Simulation summary

Within r²SCAN+rVV10, SiMe2(OMe)2 adsorbed on hydroxylated α-Al2O3(0001), with 15.3 bridging OH per nm² (coverage 0.73 per nm², intact) (remark: not checked against measurements) is found to have an adsorption energy (negative if bound) of -0.79 eV. SiMe3Cl adsorbed on Si(110), with one H on each top Si atom (coverage 0.80 per nm², intact) was studied in ωB97M-V//r²SCAN+rVV10 (remark: not checked against measurements), where its adsorption energy (negative if bound) equals -0.37 eV. SiCl3 adsorbed on the α-cristobalite SiO2 (101) surface (4.9 single silanols nm⁻²) (coverage 0.61 per nm², intact) was studied in RPBE-D3//r²SCAN+rVV10 (remark: the same calculation in r2SCAN+rVV10 missed its lab check), where its adsorption energy (negative if bound) equals -0.39 eV. Within RPA@PBEsol//r²SCAN+rVV10, Hf(NMe2)4 adsorbed on amorphous HfO2 with 6.7 OH per nm² (coverage 0.84 per nm², intact) (remark: not checked against measurements; one small patch, and a learned potential made the glass; at best metastable, as a reacted form is lower in r2SCAN+rVV10; a bond of the surface opens) is found to have an adsorption energy (negative if bound) of -1.88 eV.